rhombohedral N8Sn3Zr3 (space group R3, rhombohedral) | HSE06@PBE | theoretical energy gap 2.02 eV
rhombohedral Mg2O6SiTi (space group R3, rhombohedral), +1.6% biaxial strain in the (10-10) plane, other dimensions held | mBJ | theoretical energy gap 4.50 eV